Computed values

HSE06 hybrid DFT run on GdK3I6 (No. 5) finished: computed E_gap = 4.26 eV
r2SCAN meta-GGA run on Ga2IrNi (No. 123) finished: computed E_gap = 0.00 eV
HSE06 hybrid DFT run on ReTa2P (No. 121) finished: computed E_gap = 0.00 eV
r2SCAN meta-GGA run on Th2PtN2 (No. 164) finished: computed E_gap = 0.63 eV
HSE06 hybrid DFT run on HfCs6TeF8 (No. 225) finished: computed E_gap = 2.87 eV
HSE06 hybrid DFT run on GeSeS (No. 14) finished: computed E_gap = 2.61 eV
r2SCAN meta-GGA run on NbCuBa2O6 (No. 225) finished: computed E_gap = 0.92 eV
r2SCANh run on CuMg23W7ReO48 (P1) finished: computed E_gap = 1.47 eV